Simulation summary

crystal & case & theory & remark & anisotropic ¹⁹⁵Pt hyperfine coupling constant b (A∥ = a + 2b) [MHz] \\
\hline
Si-I & complex formed by an interstitial lithium atom and platinum on a lattice site, charge 0, spin 1/2, about C1 symmetry, nucleus: Pt with 4 Si at 2.34 to 2.36 Å and 1 Li at 2.50 Å, part of the defect and with the most spin & DD-PBE0 on HSE06 geometries & transition-metal guests' couplings missed their lab check; the ground state is unsure; the orbital term is left out, and may be large & 235 \\